Simulation summary

Ca2Pt2Ge (Fdd2)
functional: r2SCAN
density of states within about 0.4 eV of the Fermi level: 0.367 states/eV per atom